Simulation summary

| Crystal | Symmetry | System | Theory | Remark | Result |
|---|---|---|---|---|---|
| hydrogen interstitial in low-density a-InGaZnO₄ with a density of 5.24 g cm⁻³ | - | mean value over samples | DFT-HSE06 | a learned potential made the glass; not checked against measurements; the RPA puts such levels lower in energy; some of its traps are shallow in r2SCAN, and may ionise in a larger cell | (+1/-1) charge transition level below the conduction band minimum, between the most stable site of each charge state -0.29 eV |
| amorphous mixed oxide of indium, gallium and zinc in the atomic proportions 1:2:1 | - | Zn atom (bonded to 4 O; 3.49 Å from the defect) at interstitial H (charge +1; as a hydroxyl; nearest metals Ga at 2.4 Å, Ga at 2.4 Å, Ga at 2.7 Å, Ga at 2.8 Å and Ga at 3.2 Å) | HSE06 on r2SCAN geometries | such values missed their lab check; a learned potential made the glass; includes a lasting rearrangement of the glass | ⁶⁷Zn quadrupolar coupling constant C_Q 27.9 MHz |
| the gas-phase ligand exchange TaBr5 + SiH3N(CH3)2 → Ta(N(CH3)2)Br4 + SiH3Br | - | - | transition-state theory with Eckart tunneling on ωB97M-V//ωB97X-D3(BJ) | not checked against measurements | log10 P_rxn (per collision, T = 100 °C, high-pressure limit) -9.6; log10 P_rxn (per collision, T = 200 °C, high-pressure limit) -9.1; log10 P_rxn (per collision, T = 300 °C, high-pressure limit) -8.7; log10 P_rxn (per collision, T = 400 °C, high-pressure limit) -8.4 |
| zinc blende InP | - | indium-site vacancy (VIn), charge 0, spin 1/2, about Cs symmetry, nucleus: P with 4 In at 2.54 to 2.62 Å, 6.15 Å from the atom with the most spin, mean of 2 alike | r2SCAN on HSE06 geometries | a lower, rearranged state exists; the state is in doubt; the isotropic part lacks core polarization | ³¹P isotropic hyperfine interaction a_iso 154 MHz; axial hyperfine parameter b of phosphorus-31 (with A∥ = a + 2b) 9.17 MHz |
| amorphous Si₄₄N₆₂H₂₆ (a model of SiN:H at 20 at.% H concentration) | - | reaction Si-N + H2 → Si-H + H-N of one molecule with one Si-N bond, attack on Si bonded to 4 N, cleaving one typical 1.8 Å bond to N that links 3 Si, at 113° and 140° to that bond | transition-state theory on r2SCAN+rVV10 | not checked against measurements; the glass is a bond-switching model; may be several orders of magnitude too high; no tunnelling or back reaction | log10 rate coefficient (s⁻¹, molecule already at the bond, 25 °C) -28.9; log₁₀ of the pseudo-first-order rate constant per bond in s⁻¹, in equilibrium with gas at 1 bar and 25 °C -36.6 |
| hydroxyl-covered monoclinic HfO₂(1̄11) with OH densities of 2.3 nm⁻² (terminal) and 2.3 nm⁻² (bridging) | - | Br atom (in Br2Hf; bonded to Hf) of the adsorbed product of the step O-H* + O-HfBr3* → (O)2HfBr2* + HBr (earlier: HfBr4 binds at O-H and loses Br as HBr), adsorbate coverage of 0.76 per nm² | r2SCAN+rVV10 | the product may have lower forms | r(Br-Hf) 2.50 Å; vertical offset Δz from the highest non-H atom of the pre-adsorption surface 2.8 Å |
| Ni3Sb | Pmmn | (101) top surface, current along [010], single crystal with fully diffuse surfaces, with the a axis shorter than b | r2SCAN + a Boltzmann size-effect model | not checked against measurements; its bulk resistivity comes from a calculation that missed its lab check | electrical resistivity as a 5 nm thin film at 295 K 29.4 μΩ-cm; electrical resistivity as a 10 nm thin film at 295 K 22.2 μΩ-cm; electrical resistivity as a 20 nm thin film at 295 K 18.5 μΩ-cm |
| Si(100)-p(2×2) (clean, buckled dimers) | - | Co atom (bonded to 3 C and N, and to Si of the surface) of intact adsorbed Co(CO)3(NO), adsorbate coverage of 0.85 per nm² | PBEsol ΔSCF on r2SCAN+rVV10 geometries | its lab check passed, but had no case like this; its calibration, in a metal, may not carry over; less sure for a transition metal in a compound | Co 2p3/2 binding energy (referenced to the vacuum level of the adsorbate-free surface, calibrated to one measured line) 785.06 eV |
| the reaction Mo(C6H6)* → Mo* + C6H6* on Mo(110) precovered with 10.7 O per nm² | - | 1.12 nm² cell | r2SCAN+rVV10//rev-vdW-DF2 | this method puts whole depositions too far uphill; the layer rearranges into a higher form than its reference, and a lower one may exist; the layer has a lower arrangement that the search missed | reaction energy E_rxn, non-interacting separate adsorbates 0.88 eV |
| amorphous AlOF | - | reaction Al(NH3)* + NH3(g) → Al(NH3)2* at a top Al atom (originally bonded to 4 F and 2 O), in a rebuilt form of the surface, 1.39 nm² cell | rev-vdW-DF2//r2SCAN+rVV10 | not checked against measurements; a state may be metastable; one site of one small amorphous model | ΔE_uptake of the ligand -0.10 eV |
| CH on Rh(211) | - | 1.07 nm² surface supercell | r2SCAN+rVV10//rev-vdW-DF2 | the slab's lower magnetic state isn't used | average formation energy per adsorbate with respect to CH₄ and H₂ gases, 13.1 adsorbates/nm² 1.23 eV; average formation energy per adsorbate with respect to CH₄ and H₂ gases, 15.0 adsorbates/nm² 1.45 eV; average formation energy per adsorbate with respect to CH₄ and H₂ gases, 15.9 adsorbates/nm² 1.55 eV; average formation energy per adsorbate with respect to CH₄ and H₂ gases, 16.9 adsorbates/nm² 1.66 eV |
| amorphous-phase Al₂O₃ | - | reaction Al-O + NH3 → Al-NH2 + H-O of one molecule with one Al-O bond, for cleavage of one 1.88 Å bond selected for a low transition-state energy, where the attacked Al has 5 O neighbors and the departing O has 3 Al neighbors, with angles of 94° and 131° to the bond at that O | r2SCAN on r2SCAN+rVV10 geometries | the same calculation in r2SCAN+rVV10 missed its lab check on reaction energies; a learned potential made the glass; other bonds change too; the search is unsure in glasses with a metal; the attacked bond doesn't fully break | net reaction energy E_rxn (reference: molecule in vacuum and empty glass matrix, negative values favorable) 0.43 eV |
| amorphous mixed oxide of indium, gallium and zinc in the atomic proportions 3:1:1 | - | In atom (with a share of the trapped electrons; neighbours O at 2.15, 2.18, 2.21, 2.22 and 2.25 Å; nearest metal In at 2.89 Å; 2.55 Å from the defect) at interstitial H (charge -1; as a hydroxyl; nearest metals Zn at 2.3 Å, Zn at 2.5 Å, In at 2.5 Å, In at 2.8 Å and Ga at 3.0 Å) | r2SCAN ΔSCF | not checked against measurements; a learned potential made the glass; metals trap two of the electrons, and in HSE06 such forms are almost never as stable as charge +1; includes a lasting rearrangement of the glass; without the cell's charged background, about 0.2 eV higher per unit of positive charge | EB(In 3d) − ⟨EB(In 3d, defect-free film)⟩ -0.06 eV |
| bare copper(111) | - | H2O adsorbed on a full inhibitor layer of acetylacetone (enol) (bound by Hacac → C5H7O2* + ½ H2; 2.7 per nm²), A = 1.48 nm², P = 10 Pa | transition-state theory on rev-vdW-DF2//r2SCAN+rVV10 | r2SCAN+rVV10 missed its lab check on layers' densities and losses; includes a rearrangement of the surface | log10 of the equilibrium fractional coverage of the molecular (non-dissociated) precursor state at 250 °C, ignoring its reactions -6.6 |
| Σ43 (335)[1-10] symmetric tilt grain boundary in fluorite CoSi2 | - | - | PBEsol + Landauer transport | the same calculation in r2SCAN missed its lab check on pure metals' clean boundaries | specific resistance 2.89 fΩ m²; mean electron reflection probability 70.4 %; Landauer conductance per unit cross-sectional area 0.2433 ×10¹⁵ S/m² |
| amorphous Si₃N₄ with 4.3 NH₂ and 4.3 NH per 100 Å² of surface | - | reaction [CH3O3S]* + Mo(CO)6 → [CH3O3S]Mo(CO)5* + CO at a full inhibitor layer of methanesulfonic acid (bound by MeSO3H + NH2* → CH3SO3* + NH3; 3.4 per nm²), less one molecule per cell,, A = 1.16 nm², P = 10 Pa | transition-state theory on r2SCAN+rVV10 | not checked against measurements; its edge-sharing tetrahedra may be unusually reactive; one patch of a glass that a learned potential made; the slab has a lower form; with estimated vibrations | log10 of the site-normalized net reaction rate in s⁻¹ at 150 °C, with competing channels neglected -11.4; log10 of the site-normalized net reaction rate in s⁻¹ at 250 °C, with competing channels neglected -9.2; log10 of the site-normalized net reaction rate in s⁻¹ at 350 °C, with competing channels neglected -7.6 |
| gas-phase reaction Hf(OtBu)4 + HF → HfF(OtBu)3 + tBuOH | - | - | PBE0-D3(BJ) | not checked against measurements | enthalpy of reaction at 298 K -42.2 kJ mol⁻¹; molar reaction entropy Δ_rS_m at 298 K and 1 bar 0 J/(mol K) |
| free pair of neutral vanadium and rubidium atoms | - | lowest state found, classical two-body scattering using the repulsive portion of V(R), COM collision energy | scalar-relativistic CCSD(T) | not checked against measurements; less sure, as one determinant describes the pair poorly | σm at 100 eV 4.11 Å²; σm at 300 eV 2.49 Å²; σm at 1000 eV 1.29 Å²; σm at 3000 eV 0.627 Å² |
| sublimation Ti2(C6H15NSi)2(NMe2)4(s) → Ti2(C6H15NSi)2(NMe2)4(g) (C6H15NSi has SMILES CC[Si]([N-2])(CC)CC) | - | crystal of discrete molecules packed in P21/c, 2 f.u. in the primitive cell | rev-vdW-DF2 | this method missed its lab check on differences between like compounds; probably too high, as the crystal has no thermal expansion or disorder | S_gas − S_solid at 298 K and 1 bar 235 J/(mol K) |
| interstitial O at the metastable form of the coincidence interface of Al-terminated θ-CuAl2(001) with N-terminated WC-type TaN(0001) | - | 1 solute per 1.08 nm², 3:15 surface unit cell match, twist angle 15°, TaN strain 0.1% and -3.7% | DFT-r2SCAN | not checked against measurements; an idealized interface, with no sites tried inside the TaN; the clean interface may be only metastable; a lower structure may exist; the fracture surfaces are metastable; the host has moments that may be an artifact; the conductor would break within itself first | E_seg^FS, interstitial solute from bulk CuAl₂ to the TaN fracture surface (negative = bound) 0.73 eV |
| α-quartz GeO₂ | - | fluorine-on-oxygen substitution (FO), lowest-energy structure taken separately for each charge | DFT-HSE06 | not checked against measurements | CTL (+1/-1) referenced to the valence band edge, cell volume changed hydrostatically by -1.5% 4.261 eV; CTL (+1/-1) referenced to the valence band edge, cell volume changed hydrostatically by +1.5% 4.253 eV; ε(+1/-1) − E_VBM at -2% biaxial (001) strain 4.284 eV; ε(+1/-1) − E_VBM at +2% biaxial (001) strain 4.212 eV; thermodynamic transition level (+1/-1) relative to the valence band maximum, uniaxial stress along [100] giving -1% strain, energetically preferred orientation 4.266 eV; thermodynamic transition level (+1/-1) relative to the valence band maximum, uniaxial stress along [100] giving +1% strain, energetically preferred orientation 4.248 eV |
| lone aluminum atom on a free-standing one-layer 1T-TiS₂ membrane with two S vacancies, one in each face and as near each other as possible | - | TS for passing through the sheet | r2SCAN+rVV10 | - | d⊥ from the sheet mid-plane 0.08 Å; q_Bader(Al) 0.96 e; local magnetic moment on the Al atom from Hirshfeld partitioning 0.25 μ_B; total magnetic moment 2.94 μ_B; nearest-neighbour Al–S distance 2.36 Å; nearest-neighbour Al–Ti distance 2.55 Å |
| the reaction CH3CH2CH2CH2* → CH3CH2CH2CH* + H* on Si-terminated tetragonal WSi2(112) | - | - | harmonic transition-state theory on rev-vdW-DF2 | this method missed its lab check on barriers; the barrier may be too low, as DFT didn't follow the whole path | log10 of the forward rate constant in s⁻¹ at 200 °C -2.3; log10 of the forward rate constant in s⁻¹ at 300 °C 0.4; log10 of the forward rate constant in s⁻¹ at 400 °C 2.3; log10 kb (s⁻¹ per site, unit coverages) at 300 °C 3.3 |
| cubic diamond (C) | - | substitutional antimony (SbC), spin magnetic moments of 0 and 1 μB in charge states +1 and 0, respectively | DFT-HSE06 | such energies were too low in their lab check | Eem^vert (e⁻ capture, initial q = +1) 0.07 eV; vertical photoionization energy for electron emission from charge state 0 0.39 eV; vertical emission energy for radiative hole capture at charge state 0 4.90 eV; vertical optical ionization energy, hole to the valence band, initial charge state +1 5.23 eV |